{"compound": "YMgInAl", "space_group": "Pmmm", "method": "DFT-r2SCAN", "modulus of the aluminum nuclear quadrupole coupling e²Qq/h [MHz]": 8.36, "highest NQR transition frequency for Al [MHz]": 2.27}